initially bare Mo(100), then modified (added F: 2.5 per nm²), recoil ejection of Mo from the surface, kick along the outward normal to the Mo atom, which has 9 Mo-Mo and 1 Mo-F bonds to the surface and lies 1.70 Å below the highest atom, 0.79 nm² cell at 0 K, one trajectory after a recoil of 7.291 eV by r²SCAN molecular dynamics → kinetic energy of the Mo along the normal (at 172.43 fs) 0.59 eV, kinetic energy of the Mo along the normal (at 224.73 fs) 0.38 eV